DFT (PBE) predicts that KLiHfF6 (P42/mmc) has a mean atomic volume of 16 Å³/atom.

r2SCAN+rVV10 predicts that PbTaO4 (C2) has a mean atomic volume of 14 Å³/atom.